Calculations on gaseous Ta(SH)5⁻ (doublet, anion of: pentakis(sulfanyl)tantalum) with ωB97X-D3(BJ) yield a shortest distance from the central tantalum atom to a ligand sulfur atom of 2.402 Å, a largest Ta–S separation between centre and ligand of 2.442 Å, a smallest angle between two Ta–S bonds at the same Ta atom of 86 degrees and a θ_max(S–Ta–S) of 167 degrees.